First-principles data

(1 1 0) SrCoTeO$_5$ surface (C2/c, No. 15), d$_{slab}$ = 10.4 Å by GGA-PBEsol => theoretical band-gap energy 0.00 eV
PdP$_3$ (Im$\bar{3}$, No. 204) by HSE => electronic DOS in a window of about ±0.4 eV centered on the Fermi energy 0.345 states/eV per atom
Zr3GeO8 (I-42m), Hf substituting for Zr (8-fold site), 1 in 6 by HSE => theoretical widest DOS gap near the Fermi level E$_F$ 5.752 eV, theoretical energy of the lowest unoccupied state relative to the highest occupied state 5.752 eV
LaSeCl (Pnma, No. 62) by HISS => theoretical direct gap E$_g$,dir 2.439 eV
ScPd, (110)-oriented film, t ≈ 9 Å, outermost Sc atoms replaced with Zr by LDA => electronic DOS in a window of about ±0.2 eV centered on the Fermi energy 0.857 states/eV per atom
(0 1 0) Ba$_2$ThCu$_2$Se$_5$ surface (C2/m, No. 12), d$_{slab}$ = 8.4 Å by HSE => theoretical band-gap energy 2.01 eV
ZnSiO$_3$ (Ibam, No. 72), Cu substituting for Zn (CuZn), 1 out of 8 by revTPSS => net μ$_{spin}$ per cell 1 Bohr magnetons, maximum spin magnetic moment on a single atom 0.672 Bohr magnetons
alpha-BaHfP$_2$O$_8$, As substituting for O (AsO) (site 3 of 3), 1 out of 32 by SCAN+rVV10 => theoretical widest DOS gap near the Fermi level E$_F$ 2.319 eV, theoretical energy of the lowest unoccupied state relative to the highest occupied state 1.215 eV